DFT results

Formula	System	Method	Remark	Result
amorphous HfO2 with 6.7 OH per 100 Å² of surface	HfCl4 adsorbed on a full inhibitor layer of dichlorodimethylsilane (bound by SiMe2Cl2 + H* → SiC2H6Cl* + HCl; 3.3 per nm²), less one molecule per cell,, 1.19 nm² of surface per supercell	transition-state theory on rev-vdW-DF2//r²SCAN+rVV10	not checked against measurements; one patch of a glass that a learned potential made; with estimated vibrations	k_B T² d ln k_des/dT for molecular desorption at 250 °C 0.86 eV; lg(k_des/s⁻¹), molecular desorption, T = 150 °C 7.7; lg(k_des/s⁻¹), molecular desorption, T = 250 °C 9.6; lg(k_des/s⁻¹), molecular desorption, T = 350 °C 10.9
bare ruthenium(0001)	tris(acetylacetonato)ruthenium adsorbed on a full inhibitor layer of aniline (bound by aniline → C6H6N* + ½ H2; 1.9 per nm²), 1.57 nm² of surface per supercell	transition-state theory on rev-vdW-DF2//r²SCAN+rVV10	not checked against measurements; it binds more strongly between the inhibitors; rates may be too high at low temperature; with estimated vibrations	k_B T² d ln k_des/dT for molecular desorption at 250 °C 0.77 eV; lg(k_des/s⁻¹), molecular desorption, T = 150 °C 10.4; lg(k_des/s⁻¹), molecular desorption, T = 250 °C 12.2
bare TiN(100)	bis(ethylcyclopentadienyl)manganese adsorbed, 1.16 nm² cell	transition-state theory on optB88-vdW//r²SCAN+rVV10	not checked against measurements; crowded by its periodic images; the adsorbed molecule has a nearly broken bond; the gas's spin state is unsure	k_B T² d ln k_des/dT for molecular desorption at 250 °C 1.96 eV; lg(k_des/s⁻¹), molecular desorption, T = 150 °C -3.2; lg(k_des/s⁻¹), molecular desorption, T = 250 °C 1.3; lg(k_des/s⁻¹), molecular desorption, T = 350 °C 4.3; lg(k_des/s⁻¹), molecular desorption, T = 450 °C 6.5
bare copper(110)	bis(ethylcyclopentadienyl)ruthenium adsorbed on a full inhibitor layer of (dimethylamino)trimethylsilane (bound by SiMe3(NMe2) → SiC5H14N* + ½ H2; 1.9 per nm²), 1.08 nm² of surface per supercell	transition-state theory on rev-vdW-DF2//r²SCAN+rVV10	not checked against measurements; with estimated vibrations	k_B T² d ln k_des/dT for molecular desorption at 250 °C 0.58 eV; lg(k_des/s⁻¹), molecular desorption, T = 150 °C 11.3; lg(k_des/s⁻¹), molecular desorption, T = 250 °C 12.6
Mo native oxide, modeled as a-MoO3 with 4.1 OH/nm²	MoCl5 adsorbed on a full inhibitor layer of butylphosphonic acid (bound by BuPO3H2 + OH* → PC4H10O3* + H2O; 3.4 per nm²), 1.46 nm² of surface per supercell	transition-state theory on rev-vdW-DF2//r²SCAN+rVV10	not checked against measurements; one patch of a glass that a learned potential made; with estimated vibrations	k_B T² d ln k_des/dT for molecular desorption at 400 °C 0.84 eV; lg(k_des/s⁻¹), molecular desorption, T = 250 °C 9.2; lg(k_des/s⁻¹), molecular desorption, T = 400 °C 11.1; lg(k_des/s⁻¹), molecular desorption, T = 550 °C 12.2
bare tungsten(110)	triethylaluminium adsorbed on a full inhibitor layer of butanethiol (bound by BuSH → C4H9S* + ½ H2; 6.1 per nm²), less one molecule per cell,, 1.48 nm² of surface per supercell	transition-state theory on optB88-vdW//r²SCAN+rVV10	not checked against measurements; its electronic state is in doubt; the reference layer relaxed to a lower form; with estimated vibrations	k_B T² d ln k_des/dT for molecular desorption at 250 °C 0.63 eV; lg(k_des/s⁻¹), molecular desorption, T = 150 °C 10.0; lg(k_des/s⁻¹), molecular desorption, T = 250 °C 11.5; lg(k_des/s⁻¹), molecular desorption, T = 350 °C 12.4
H-passivated Si(110) with a single H bonded to every outermost Si atom	MoCl5 adsorbed, 1.25 nm² of surface per supercell	transition-state theory on HSE06-D3(BJ)//r²SCAN+rVV10	not checked against measurements; its electronic state is in doubt	k_B T² d ln k_des/dT for molecular desorption at 250 °C 0.51 eV; lg(k_des/s⁻¹), molecular desorption, T = 150 °C 10.6; lg(k_des/s⁻¹), molecular desorption, T = 250 °C 11.7; lg(k_des/s⁻¹), molecular desorption, T = 350 °C 12.5; lg(k_des/s⁻¹), molecular desorption, T = 450 °C 13.0
amorphous Al2O3 with a surface F density of 7.2 nm⁻²	(1-ethyl-1,4-cyclohexadiene)(ethylbenzene)ruthenium adsorbed, 1.11 nm² of surface per supercell	transition-state theory on rev-vdW-DF2//r²SCAN+rVV10	not checked against measurements; one patch of a glass that a learned potential made; the slab has a lower form	k_B T² d ln k_des/dT for molecular desorption at 250 °C 1.18 eV; lg(k_des/s⁻¹), molecular desorption, T = 150 °C 4.8; lg(k_des/s⁻¹), molecular desorption, T = 250 °C 7.5; lg(k_des/s⁻¹), molecular desorption, T = 350 °C 9.4; lg(k_des/s⁻¹), molecular desorption, T = 450 °C 10.6
pristine cubic TaN(100), distorted	MoCl5 adsorbed on a full inhibitor layer of butylphosphonic acid (bound by BuPO3H2 → PC4H10O3* + ½ H2; 5.2 per nm²), less one molecule per cell,, 1.54 nm² of surface per supercell	transition-state theory on optB88-vdW//r²SCAN+rVV10	not checked against measurements; each molecule is taken to wait as the bound ion; its electronic state is in doubt; the adsorbed precursor is ionized, so this holds only at about one per cell; the ideal slab's distortion is peculiar to this cell; the reference layer relaxed to a lower form; with estimated vibrations	k_B T² d ln k_des/dT for molecular desorption at 400 °C 2.14 eV; lg(k_des/s⁻¹), molecular desorption, T = 250 °C -3.8; lg(k_des/s⁻¹), molecular desorption, T = 400 °C 0.9; lg(k_des/s⁻¹), molecular desorption, T = 550 °C 3.8
amorphous TiO2 with 4.1 OH per 100 Å² of surface	Mo(C6H6)2 adsorbed, 1.46 nm² of surface per supercell	transition-state theory on rev-vdW-DF2//r²SCAN+rVV10	not checked against measurements; a structure isn't fully relaxed; an electron probably moves on adsorption; one patch of a glass that a learned potential made; the adsorbed molecule is an ion	k_B T² d ln k_des/dT for molecular desorption at 250 °C 1.05 eV; lg(k_des/s⁻¹), molecular desorption, T = 150 °C 4.0; lg(k_des/s⁻¹), molecular desorption, T = 250 °C 6.4; lg(k_des/s⁻¹), molecular desorption, T = 350 °C 8.0; lg(k_des/s⁻¹), molecular desorption, T = 450 °C 9.1
amorphous Si3N4 with 4.3×10¹⁴ cm⁻² NH2 and 4.3×10¹⁴ cm⁻² NH	bis(cyclopentadienyl)dihydridomolybdenum adsorbed on a full inhibitor layer of acetic acid (bound by AcOH + NH2* → C2H3O2* + NH3; 4.3 per nm²), 1.16 nm² of surface per supercell	transition-state theory on HSE06-D3(BJ)//r²SCAN+rVV10	not checked against measurements; one patch of a glass that a learned potential made; the slab has a lower form; with estimated vibrations	k_B T² d ln k_des/dT for molecular desorption at 250 °C 0.79 eV; lg(k_des/s⁻¹), molecular desorption, T = 150 °C 7.6; lg(k_des/s⁻¹), molecular desorption, T = 250 °C 9.4; lg(k_des/s⁻¹), molecular desorption, T = 350 °C 10.6
hydroxylated hexagonal La2O3(0001), with 10.0 OH per nm²	MoF6 adsorbed, 1.20 nm² cell	transition-state theory on ωB97M-V//r²SCAN+rVV10	not checked against measurements; includes a surface proton's move; the slab has a lower form; the surface has many forms, and lower ones may exist	k_B T² d ln k_des/dT for molecular desorption at 250 °C 3.43 eV; lg(k_des/s⁻¹), molecular desorption, T = 150 °C -22.0; lg(k_des/s⁻¹), molecular desorption, T = 250 °C -14.2; lg(k_des/s⁻¹), molecular desorption, T = 350 °C -8.9; lg(k_des/s⁻¹), molecular desorption, T = 450 °C -5.1
amorphous SiO2 with 4.1 OH per 100 Å² of surface	H2 adsorbed on a full inhibitor layer of butyltrihydroxysilane (bound by Si(nBu)(OH)3 + H* → SiC4H11O2* + H2O; 2.8 per nm²), 1.45 nm² of surface per supercell	transition-state theory on ωB97M-V//r²SCAN+rVV10	r2SCAN+rVV10 missed its lab check on layers' densities and losses; one patch of a glass that a learned potential made; the slab has a lower form	k_B T² d ln k_des/dT for molecular desorption at 250 °C 0.00 eV; lg(k_des/s⁻¹), molecular desorption, T = 150 °C 12.5; lg(k_des/s⁻¹), molecular desorption, T = 250 °C 12.5; lg(k_des/s⁻¹), molecular desorption, T = 350 °C 12.5; lg(k_des/s⁻¹), molecular desorption, T = 450 °C 12.5
Mo(110) with a (2×1) overlayer of 0.5 ML O in threefold hollow sites	bis(ethylcyclopentadienyl)ruthenium adsorbed on a full inhibitor layer of (dimethylamino)trimethylsilane (bound by SiMe3(NMe2) → SiC3H9* + C2H6N*; 1.1 per nm²), less one molecule per cell,, 1.82 nm² of surface per supercell	transition-state theory on r²SCAN+rVV10	not checked against measurements; with estimated vibrations	k_B T² d ln k_des/dT for molecular desorption at 250 °C 1.01 eV; log10(ν_des / s⁻¹) for desorption of the intact molecule at 250 °C 18.2; lg(k_des/s⁻¹), molecular desorption, T = 150 °C 6.2; lg(k_des/s⁻¹), molecular desorption, T = 250 °C 8.5; lg(k_des/s⁻¹), molecular desorption, T = 350 °C 10.1